| compound | method | result |
|---|---|---|
| In$_{0.3125}$Ga$_{0.6875}$As$_{0.375}$Sb$_{0.625}$/In$_{0.25}$Al$_{0.5625}$Ga$_{0.1875}$As$_{0.5}$Sb$_{0.5}$, (001) orientation, at the in-plane lattice constant of InAs | HSE06 + spin-orbit coupling | conduction-band edge of In$_{0.25}$Al$_{0.5625}$Ga$_{0.1875}$As$_{0.5}$Sb$_{0.5}$ above that of In$_{0.3125}$Ga$_{0.6875}$As$_{0.375}$Sb$_{0.625}$ 0.488 eV; valence-band edge of In$_{0.3125}$Ga$_{0.6875}$As$_{0.375}$Sb$_{0.625}$ above that of In$_{0.25}$Al$_{0.5625}$Ga$_{0.1875}$As$_{0.5}$Sb$_{0.5}$ 0.323 eV; computed bandgap of In$_{0.3125}$Ga$_{0.6875}$As$_{0.375}$Sb$_{0.625}$ 0.308 eV; computed bandgap of In$_{0.25}$Al$_{0.5625}$Ga$_{0.1875}$As$_{0.5}$Sb$_{0.5}$ 1.12 eV |
| hexagonal cadmium bromide (0001) [4H polytype]/trigonal lanthanum oxide (0001) interface | r²SCAN+rVV10 | W$_{sep}$ 0.333 J m-2; shortest distance across the interface 3.44 angstrom; interfacial dipole shift -0.351 eV |